Computed values

Formula, Symmetry, Case, Functional, Result
Ti2HfSiO8, Cmm2, at 4.5 GPa, MACE-MPA-0 (machine-learned potential), cell volume per atom 10.2 Å^3/atom
MnCaF6, R-3m, on the lattice of SrMnF6, GW (G0W0@HSE06), calculated Eg 7.58 eV